According to DFT-r2SCAN, monoclinic ClHORb$_{2}$ in P2$_{1}$/m has a low-frequency dielectric constant of 6.0.

At the DFT-PBEsol level, tetragonal AgAlS$_{4}$Sn in I$\bar{4}$ (under biaxial strain of -0.8% in the (001) plane) shows a low-frequency dielectric constant of 9.6.

According to DFT-r2SCAN, rhombohedral Be$_{2}$CdS$_{5}$Zn$_{2}$ in R3m (under 4 GPa pressure) has a low-frequency dielectric constant of 8.2.

At the DFT-PBEsol level, Ba2SrSeO6 in Fm-3m shows a low-frequency dielectric constant of 19.2.

According to DFT-PBEsol, BeZnTe2 in P-4m2 (+1.6% uniaxial strain along [110]) has a low-frequency dielectric constant of 10.1.

According to DFT-r2SCAN, ReO3-type CaF$_{6}$Hf has a low-frequency dielectric constant of 5.2.

According to DFT-PBEsol, Li2Lu2STe3 in C2 has a low-frequency dielectric constant of 7.5.

At the DFT-PBEsol level, rhombohedral BiCsTe$_{2}$ in R3m (remark: doubtful) shows a low-frequency dielectric constant of 27.1.

At the DFT-PBEsol level, CaBeSbH in P3m1 shows a low-frequency dielectric constant of 16.1.

According to DFT-r2SCAN, GaPS2Se2 in C2 (keeping the InPS2Se2 lattice) has a low-frequency dielectric constant of 8.2.

According to DFT-r2SCAN, triclinic B$_{2}$BaS$_{5}$Sr in P1 has a low-frequency dielectric constant of 7.9.

According to DFT-PBEsol, rhombohedral Br$_{6}$LiNaSn$_{2}$ in R3 has a low-frequency dielectric constant of 23.4.